formula, space group, system, functional, result
Be2 Hg2 Te7 Zn3, #160, -, PET-OMat-S (machine-learned potential), lowest optical phonon at the zone centre (negative if imaginary) 12.61 cm⁻¹
Lu1 N3 W1, #11, -, DFT-r2SCAN, mean electron mass 0.45 m_e
La1 Li1 S2, #160, -, DFT-r2SCAN, density 3.505 g/cm³; mean distance to the nearest neighbour 2.775 Å; lattice constant a 4.117 Å; lattice constant c 20.33 Å; mean distance from the Li site to its 6 nearest neighbours 2.980 Å
AlBN2, Pmn21, at 12 GPa, DFT-r2SCAN, lattice constant a 2.785 Å; lattice constant b 4.977 Å; lattice constant c 4.433 Å; density 3.556 g/cm³; mean distance to the nearest neighbour 1.618 Å; shortest distance from N to its first shell of neighbours 1.533 Å
B1 Ga3 P4, #115, -, MS0, energy of formation -0.30 eV/atom
Br3 F2 H1 I3 Sc3, #8, -, rVV10, shear modulus (Hill average) 13.95 GPa; Young's modulus (Hill average) 36.83 GPa; highest zone-centre vibration of the computed cell 920.4 cm⁻¹; energy of mixing from ScHBrI and ScFBrI in the R3m structure -3.035 meV/atom; Poisson's ratio (Hill average) 0.320
Al1 Au1 Cd2 Se4, #121, -, r2SCAN+D3(BJ), volume 26.1 Å³/atom
Y2GeO5, Cmc21, -, MACE-MPA-0 (machine-learned potential), energy of formation -2.98 eV/atom
Mo2 Nb1 Ta1, #225, -, rSCAN, volume 16.6 Å³/atom
beta-Sn, #141, under biaxial strain of +0.8% in the (100) plane, WC+SOC, density of states within about 0.2 eV of the Fermi level 0.491 states/eV per atom; mean Fermi velocity 12.11 10⁵ m/s
C2 Mg4 Sb1 Sn1, #187, -, DFT (LDA), energy of formation 0.32 eV/atom
InGaAl2P2Sb2, P2, -, DFT-HSE06, lattice constant a 5.889 Å; lattice constant b 5.935 Å; lattice constant c 5.910 Å; density 4.373 g/cm³; mean distance to the nearest neighbour 2.497 Å; β of the conventional cell 90.36 °
Ga3AlSeTe3S2, Cm, -, DFT-PBEsol, calculated band gap 0.00 eV
C1 Ge3 Pb2 Ta2, #25, -, MS2, density of states within about 0.2 eV of the Fermi level 0.457 states/eV per atom
Nb1 S2, #166, -, rVV10, volume 20.4 Å³/atom
Au1 Pd1 Sn1, #216, keeping the AuInSn lattice, DFT-r2SCAN, mean distance to the nearest neighbour 2.876 Å; mean distance from the Pd site to its 4 nearest neighbours 2.876 Å
Fe1 Mo1 V2, #225, -, MACE-MPA-0 (machine-learned potential), bulk modulus 273 GPa
Cu5 Se1 Zn1, #123, -, DFT-PBEsol, lowest optical phonon at the zone centre (negative if imaginary) 100.2 cm⁻¹; resistivity from phonons at 300 K (in the basal plane) 15.76 μΩ cm; resistivity from phonons at 300 K (along c) 10.52 μΩ cm; electron-phonon coupling constant λ 0.394; electrons' mean free path at 300 K 9.196 nm
AgAuS2, C2/m, +2% uniaxial strain along [100], DFT-r2SCAN, density of states within about 0.2 eV of the Fermi level 0.083 states/eV per atom
Ba1 Ge1 S2, #6, -, PET-MAD-S 1.6 (machine-learned potential), volume 26.6 Å³/atom
Cd1 Pb2 S1 Se2, #164, -, DFT-PBEsol, lowest optical phonon at the zone centre (negative if imaginary) 49.25 cm⁻¹
Cu2Ta3, P-3m1, -, DFT-PBEsol, density of states within about 0.2 eV of the Fermi level 0.680 states/eV per atom; elastic constant C11 205.4 GPa; elastic constant C12 212.5 GPa; elastic constant C13 141.3 GPa; elastic constant C33 276.9 GPa; elastic constant C44 42.84 GPa
pyrite-type GeN2, -, 10 GPa, DFT-r2SCAN, static permittivity 13.7
Al1 In1 Zr4, #187, -, DFT-r2SCAN, resistivity from phonons at 300 K (in the basal plane) 115.1 μΩ cm; resistivity from phonons at 300 K (along c) 49.56 μΩ cm; electron-phonon coupling constant λ 0.824; electrons' mean free path at 300 K 1.996 nm